Calculated properties

Within PBE+D3, SnSi (space group F-43m) (-4.5% biaxial strain in the (111) plane, other dimensions held) is found to have a strain-induced change in total energy of 56.16 meV/atom and a ⟨σ∥⟩ (tension positive) of -7.918 GPa.
Within DFT-PBEsol, HgCdSeTe (space group No. 156) is found to have an average volume per atom of 32 Å³ per atom.